With r²SCAN+D4, we obtain for Li4SeBr2 (space group R3m, no. 160) a lowest optical vibration of 20 cm⁻¹, a highest vibration at Γ, with the longitudinal shift of 423 cm⁻¹, a total width of the hyperbolic ranges of 216 cm⁻¹ and a lowest polar vibration of 65 cm⁻¹.
With r2SCAN, we obtain for Li6BaZn2 (space group P-3m1, no. 164) a density of 2.53 g/cm³, an energy above competing phases of 52 meV/atom, a cohesive energy of 1.65 eV/atom and a states at Fermi level of 0.44 per eV per atom.
With r²SCAN+D4, we obtain for Si2CN2H2 (space group Aea2, no. 41) a volume of 9.0 Å³/atom.
With r²SCAN+rVV10, we obtain for GaMo3Te3 (space group P6_3/m, no. 176) a density of 7.30 g/cm³, an energy above competing phases of 83 meV/atom and a cohesive energy of 4.29 eV/atom.
With HSE06, we obtain for Cs2NiVI6 (space group Fm-3m, no. 225) a calculated least direct gap of 1.65 eV.
Calculations on Sr3Tl13 (space group Im-3m, no. 229) with PBEsol yield a net magnetic moment of 0.00 μB/atom.
Calculations on KAcPo2 (space group I41/amd) with r²SCAN+rVV10 yield a lowest optical vibration at Γ of 31 cm⁻¹ and a highest vibration at Γ, without the longitudinal shift of 148 cm⁻¹.
Calculations on V2Ni (space group I4/mcm, no. 140) with r2SCAN yield a share of sunlight that a flat surface absorbs of 36 %, a plasmonic quality −ε1/ε2 at 633 nm of 0.10, a reflectance at 633 nm of 63 %, a transmittance of daylight through a film 10 nm thick of 14 %, a contrast of the reflectance between polarisations at 633 nm of 3 points and a mean ε2 of the transitions between bands from 800 to 2500 nm of 55.7.
Calculations on hexagonal PtPb with r²SCAN+rVV10 yield a net magnetic moment of 0.00 μB/atom.
Calculations on CaMgP2Se6 (space group R3, no. 146) with GW (G₀W₀@r²SCAN) yield a calculated band gap of 3.74 eV.
Calculations on BiScS3 (space group Pnma, no. 62) with r2SCAN yield a net magnetic moment of 0.00 μB/atom.
With HSE06 with spin-orbit coupling, we obtain for Cd2PI (space group Pmc2_1, no. 26) an excess of the least direct gap over the band gap with spin-orbit coupling in HSE06 of 0.00 eV, an overall share of the valence edge's spins on one axis in HSE06 of 98 % and a valley splitting of the valence edge in HSE06 of 0.000 meV.